Computed values

the gas-phase reaction TiCl4(OH2) → TiCl4 + H2O was studied in a collision-limit estimate on PBE0-D3(BJ) (remark: not checked against measurements; at the collision or kT/h limit), where its log10(k∞,max/s⁻¹) at 200 °C equals 13.0.
gaseous Zn(iBu)⁺ (singlet, cation of: isobutylzinc) was studied in ωB97X-D3(BJ), where its center-to-ligand Zn-C separation equals 2.008 Å.
Within transition-state theory on HSE06-D3(BJ)//r²SCAN+rVV10, the reaction O-H* + Ru(cymene)(chd) → O-Ru(chd)(cymene·H)* (Ru(cymene)(chd) = (1,3-cyclohexadiene)(p-cymene)ruthenium) at a full inhibitor layer of (dimethylamino)trimethylsilane (bound by SiMe3(NMe2) + H* → SiC3H9* + C2H7N; 2.8 per nm²), less one molecule per cell, on amorphous SiO2 with 4.1 OH/nm² (1.45 nm² cell, gas at 10 Pa) (remark: not checked against measurements; one patch of a glass that a learned potential made; the product can fall back, so it assumes a further step that takes 1 s; the slab has a lower form; with estimated vibrations) is found to have a log₁₀ of the net reaction rate per surface site (s⁻¹) at 150 °C, side reactions ignored of -24.8, a log₁₀ of the net reaction rate per surface site (s⁻¹) at 250 °C, side reactions ignored of -23.2 and a log₁₀ of the net reaction rate per surface site (s⁻¹) at 350 °C, side reactions ignored of -22.1.
The H-vacancy pair (H_i–Va_Zn) in wurtzite zinc(II) oxide (charge -1, Cs symmetry, local vibrational mode: the 3rd highest of 5 found about its light atoms, a bend or wag of H across its bond to O) was studied in r2SCAN meta-GGA (remark: further local modes may be missing), where its deuterium isotopic shift Δν in the harmonic approximation (D substituted for the defect H) equals -219.5 cm-1, its ν(H)/ν(D) (harmonic, H → D at the defect) equals 1.335 and its Δω_harm (¹⁶O → ¹⁸O at an O site 0.98 Å from the defect H) equals -3.4 cm-1.
a 4-layer stack of MoS2 in AbA BcB CaC AbA stacking (sites lettered from the bottom, anions in capitals, in an applied vertical field D/ε0, positive upward, atoms held fixed, steps are vacuum above minus below, without the applied field's own drop) was studied in r²SCAN+rVV10 (remark: not checked against measurements), where its dipole potential step at E_ext = 2 V/nm equals 3945.8 mV.
Within ωB97M-V//ωB97X-D3(BJ), the gas-phase dissociation CF3CH=CF2⁺ → CF2CHCF2⁺ + F (parent molecule: 1,1,3,3,3-pentafluoropropene) (remark: not checked against measurements) is found to have a D(0 K) of 1.81 eV.
Within ωB97X-D3(BJ), gaseous MoH2F3⁺ (triplet, rearranged, cation of: trifluorodihydridomolybdenum) is found to have a ZPE correction of 0.594 eV, a lowest harmonic vibrational wavenumber of 94 cm-1 and a maximum harmonic vibrational wavenumber of 3814 cm-1.
Within optB88-vdW//rev-vdW-DF2, loss of one Cl atom from adsorbed SiCl3N(CH3)2 to the surface, forming SiCl2N(CH3)2* and Cl*, on Si-terminated MoSi2(112) in the tetragonal phase (remark: the same calculation in rev-vdW-DF2 missed its lab check; the saddle is mainly another motion than the bond's breaking) is found to have a forward activation barrier from the adsorbed reactant of 0.71 eV and a transition-state energy referenced to the vapour-phase reactant of -0.34 eV.
Within r²SCAN with spin–orbit coupling, Rb2Hg7 in P-3m1 (r2SCAN structure) is found to have a ⟨vF⟩ of 6.86 ×10⁵ m/s.
GeCl4 adsorbate on a distorted, bare cubic TaN(100) slab (coverage 0.65 per nm², intact) was studied in r²SCAN+rVV10 (remark: this method missed its lab check; partly dissociated, with a bond stretched by over 18%; the thin slab distorts; the surface is metastable, as it has a lower form; at best metastable, as a reacted form is lower in r2SCAN+rVV10), where its E_slab+ads − E_slab − E_ads,free equals -6.35 eV.
the aqueous reaction H3PO4 + Si(OH)3(OP(O)(OH)2) → P(O)(OH)2(OP(O)(OH)2) + Si(OH)4 (undissociated molecules at 1 mol/L in pure water, no explicit solvent) was studied in ωB97M-V/SMD//B3LYP-D4 (remark: checked against only a few measurements), where its reaction free energy at 25 °C equals 20.3 kJ mol⁻¹ and its change in electronic energy on reaction equals 22.9 kJ mol⁻¹.
Within transition-state theory on optB88-vdW//r²SCAN+rVV10, the reaction HfCl4 → HfCl4* (between the inhibitors) at a full inhibitor layer of trimethoxy(propyl)silane (bound by Si(nPr)(OMe)3 → SiC5H13O2* + CH2O* + ½ H2; 2.0 per nm²) on clean molybdenum (110) surface (1.54 nm² cell, gas at 10 Pa) (remark: not checked against measurements; from a constrained structure, not a true saddle; the inhibitors move aside, over an unknown barrier; the top may be a constrained point on the way into the layer; with estimated vibrations) is found to have an Arrhenius activation energy of the surface reaction starting from the adsorbed state at 250 °C of 0.65 eV, a log10 k_fwd (k_fwd in s⁻¹, adsorbed reactant) at 250 °C of 5.8, a log10 of the rate constant of the reverse reaction in s⁻¹ at 250 °C of -4.7 and a log10 of the probability of reaction per gas-surface collision at 250 °C of -5.7.
the gas-phase dissociative ionization e⁻ + TaMe2 → TaMe + CH3⁺ + 2 e⁻ was studied in PBE0-D3(BJ)//ωB97X-D3(BJ) (remark: not checked against measurements), where its Eth (thermochemical, 0 K) equals 13.13 eV.
the gas-phase dissociative ionization e⁻ + AlCl(NMe2) → AlCl + NMe2⁺ + 2 e⁻ was studied in B2GP-PLYP-D3(BJ)//ωB97X-D3(BJ) (remark: not checked against measurements; a ground state's spin is unsure; the ion is taken intact, though it has a lower isomer), where its Eth (thermochemical, 0 K) equals 10.77 eV.
Within optB88-vdW//rev-vdW-DF2, the reaction C2H6* → 2 CH3* on Ru(0001) (remark: not checked against measurements) is found to have an energy change of the surface reaction, each species adsorbed on its own of -0.24 eV.
Within scalar-relativistic CCSD(T), an isolated neutral Mo–Ir atom pair (lowest electronic state found, relative to the separate atoms) (remark: not checked against measurements) is found to have an E_int at R = 0.9 Å of 391.8 eV and an E_int at R = 1 Å of 234.2 eV.
SrAg4Sb2 in R-3m (r2SCAN structure) was studied in HSE06 hybrid DFT, where its ⟨vF⟩ equals 6.41 ×10⁵ m/s.
Within RPBE on r²SCAN geometries, Al at the N position in cubic ZrN (zirconium mononitride) in Fm-3m (remark: not checked against measurements) is found to have a defect formation energy of dissolved Al, chemical potentials set by bulk Al and N2 of 7.18 eV.
Within PBE0-D3(BJ)/SMD//B3LYP-D4 with no outer waters, the aqueous conversion of [Mn(NH3)4(H2O)2]²⁺ (octahedral, sextet) to [Mn(NH3)4]²⁺ (tetrahedral, sextet) (balanced by liquid water) (remark: not checked against measurements) is found to have a standard-state Gibbs free energy change (25 °C) of 6.4 kJ mol⁻¹.
Within r²SCAN on r²SCAN+rVV10 geometries, a C atom (bonded to 3 H and C) of intact adsorbed EtSH on bare Si(100), with buckled dimers (p(2×2)) (coverage 0.85 per nm²) (remark: at best metastable, as a reacted form is lower) is found to have a Bader effective charge of carbon in the ground state of 0.08 e, a final-state partial charge on C from Bader analysis, including the charge of the core hole of -1.12 e and an extra electrons in the adsorbate's Bader volumes with the core hole relative to the ground state (overestimate of charge transfer) of 0.21.
Within r²SCAN+rVV10, a Pca2_1 Hf0.5Zr0.5O2 (011) slab in vacuum (8 cation layers) (polar axis c, Hf and Zr in alternate planes, with 2 × (OH⁻ added on the positive face and H⁺ added on the negative face) per 37 Å² cell) (remark: not checked against measurements) is found to have a cation layer 7 effective coordination number (layers numbered from the +P face) of 6.4 and a cation layer 8 effective coordination number (layers numbered from the +P face) of 4.9.
the aqueous cleavage of the Hf-O bond of Hf(OH)3-OHf(OH)3 (a cluster model of HfO2) by F⁻ (no further explicit waters, etchant at 1 mol/L, a path on which the metal first binds the new group) was studied in r²SCAN-D4/SMD//B3LYP-D4 (remark: this method missed its lab check; includes the metal's uptake of water; the metal may hold too few waters; with so few waters the separated reactants lie too high, so the etchant seems too reactive; forms with a further bridge, which can be much lower, were left out), where its Gibbs free energy of the reactant complex relative to the separated reactants at 25 °C equals -54.2 kJ mol⁻¹, its first transition-state free energy referenced to the reactants at infinite separation (hafnium–fluorine bond formation, 25 °C) equals -42.0 kJ mol⁻¹, its relative Gibbs energy of intermediate 1 (bond intact, new group other than H2O on the metal center, 25 °C, separated reactants = 0) equals -114.6 kJ mol⁻¹, its ΔG of TS2 vs. separated reactants (H transfer, 25 °C) equals -16.9 kJ mol⁻¹, its Gibbs free energy change at 25 °C from the separated reactants to the second intermediate, with the bond intact and a new non-water ligand on the metal center equals -64.6 kJ mol⁻¹ and its G_rel of the 3rd TS (Hf-O bond-breaking step, T = 25 °C, zero at isolated reactants) equals -16.2 kJ mol⁻¹.
Dicarbonyl(methylcyclopentadienyl)(nitrosyl)molybdenum adsorbed on a full inhibitor layer of acetylacetone (enol) (bound by Hacac → C5H7O2* + ½ H2; 3.4 per nm²), less one molecule per cell, on clean TiN(100) (1.78 nm² cell) was studied in r²SCAN+rVV10 (remark: it binds more strongly between the inhibitors), where its nearest-neighbour distance from the molecule's Mo to inhibitor H equals 3.16 Å, its vertical distance of the precursor's Mo above the undisturbed layer's highest heavy atom equals 2.4 Å and its net molecular charge in the adsorbed state (Bader partitioning) equals -0.13 e.
outward migration of atomic carbon at the silicon-terminated (011) surface of IrSi (axes b < a < c, 1.3 C atoms/nm², from its most stable site up to 2.15 Å deep to that on the surface) was studied in RPBE + harmonic transition-state theory on rescaled rev-vdW-DF2 geometries and vibrations (remark: not checked against measurements; a whole plane shifted sideways, so it may depend on the slab's size), where its log₁₀ rate constant (s⁻¹) at 200 °C equals 4.5, its log₁₀ rate constant (s⁻¹) at 300 °C equals 6.0 and its log₁₀ rate constant (s⁻¹) at 400 °C equals 7.0.
An O atom (bonded to 1 Al at 1.84 Å, 1 Hf at 1.95 Å and 1 Ti at 2.07 Å; 1.3 Å outside the electrode's outer plane) in a stack of Ti3AlC(001)/a-HfO2/Ti3AlC(001) stack was studied in LAK ΔSCF on r²SCAN geometries (remark: atoms' shifts narrowly missed their lab check; one small model of the interface; the stack's own moments are left out; the shift's zero is unsure by a few tenths of an eV), where its O 1s binding energy shift relative to the average in amorphous HfO2 at 3 to 5.5 Å from the metal equals -0.65 eV.
Within TASK on r²SCAN geometries, InAs (F-43m) with Mg on 3.12% of the In sites (5.6×10²⁰ cm⁻³) (periodic array of neutral dopants, at the undoped r2SCAN+rVV10 lattice, no spin-orbit coupling) (remark: the same calculation in HSE06 missed its lab check) is found to have an optical bandgap increase with EF lowered rigidly in the undoped host bands to give the same hole count of 0.365 eV, a rigid-band optical mass of the undoped host at the same hole density of 0.460 m_e and an unscreened plasma energy Ep for an equal density of holes in the frozen band structure of the undoped crystal of 1.29 eV.
A Ga atom (bonded to 4 O at 1.83 to 1.89 Å) (the lower in coupling of 2 such) in amorphous In-Ga-Zn oxide (In:Ga:Zn = 1:1:2) (defect-free, quenched sample 4) was studied in HSE06 on r²SCAN geometries (remark: such values missed their lab check; a learned potential made the glass), where its ⁷¹Ga quadrupole coupling constant (C_Q) equals -14.0 MHz.
Within HSE06 on r²SCAN geometries, a Ga atom (bonded to 6 O at 1.88 to 2.26 Å) in amorphous InGaZnO4 (cooled at 3 K/ps) (defect-free, quenched sample 8) (remark: such values missed their lab check; a learned potential made the glass) is found to have a ⁷¹Ga quadrupole coupling constant (C_Q) of -12.1 MHz.
Within HSE06 on r²SCAN geometries, Zn-site-doped ZnO (P63mc, [Y]/([Y]+[Zn]) = 2.78%, N_Y = 1.2×10²¹ cm⁻³) (periodic array of neutral dopants, at the undoped r2SCAN lattice, no spin-orbit coupling) (remark: this method missed its lab check) is found to have a calculated energy gap change of the dopant-free host with an equal number of excess electrons in a homogeneous neutralizing background of -0.136 eV, an increase in the absorption threshold energy on adding the same number of electrons to the undoped host in jellium of 1.223 eV, an electron optical mass in the jellium-doped pure host at equal carrier density of 0.437 m_e and an intraband plasma frequency of the pure host at equal electron doping with a homogeneous neutralizing background of 1.93 eV.
Within r²SCAN-D4//ωB97X-D3(BJ), the gas-phase reaction WF6 + Si(CH3)(OSiH3)3 → W(CH3)F5 + SiF(OSiH3)3 (second reactant: a molecular model of a methyl; surface modeled: a low-k organosilicate) (remark: not checked against measurements) is found to have an activation enthalpy at 298 K relative to the separated reactants on the singlet surface of 208.6 kJ mol⁻¹.
Within RPBE//r²SCAN+rVV10, the reaction Hf* + F* + SiBr4(g) → HfBr* + SiFBr3(g) at a top Hf atom (originally bonded to already come out onto the surface, 6.3 Å from its site, and has 6 F) on fluorinated monoclinic HfO2(-111), with 18.3 F per nm² (in a rebuilt form of the surface, 1.31 nm² cell) (remark: not checked against measurements; the surface has many rebuilt forms, and lower ones may exist; the surface is metastable, as it has a lower form) is found to have a reaction energy of ligand uptake of -0.49 eV.
Within RPBE + transition-state theory with r²SCAN vibrations, RuAl in Pm-3m (stoichiometric crystal) (remark: the same calculation in r2SCAN missed its lab check on diffusion in compounds; uses lower magnetic states in which it wasn't relaxed; a lower path may exist) is found to have an Ea(Df.u., 300 °C) for net transport of whole formula units, non-tracer of 4.51 eV, a log10 of the mass-transport (not tracer) diffusion coefficient of whole formula units in cm²/s at 100 °C of -60.9, a log10 of the mass-transport (not tracer) diffusion coefficient of whole formula units in cm²/s at 300 °C of -39.7 and a log10 of the mass-transport (not tracer) diffusion coefficient of whole formula units in cm²/s at 400 °C of -33.8.